Computed values

pyrite-type MgF₂, at p = 4 GPa / HSE06 hybrid DFT / calculated band gap: 9.7 eV; vs experiment: MgF2 (P42/mnm) at ambient pressure: optical gap 11.8 eV (single crystal, approximate one-photon absorption edge)
Al₂Si₂O₇ (space group C2/m) / r²SCAN+D3(BJ)-ATM / formation energy: -3.1 eV per atom; vs experiment: Al2Si2O7 (phase not stated): formation enthalpy -767.5 kcal/mol, or -3.026 eV/atom (298 K)
SrCa2SSe2 (space group Immm) / DFT (PBEsol) / calculated band gap: 1.9 eV
HfTi₃P₂ (space group I4mm) / r2SCAN meta-GGA / volume: 15 Å³ per atom